Calculated properties

| Formula | System | Functional | Remark | Oxygen-17 quadrupolar coupling C_Q [MHz] |
|---|---|---|---|---|
| amorphous InGaZnO$_{4}$ | O atom (bonded to 2 Ga and 1 Zn; 3.90 Å from the defect) at interstitial H (charge -1; as H on metal; nearest metals Zn at 1.8 Å, In at 2.0 Å, Ga at 2.8 Å, Ga at 3.1 Å and In at 3.2 Å) | LAK on r2SCAN geometries | such values missed their lab check; a learned potential made the glass; usually not the lowest form at this charge | 5.58 |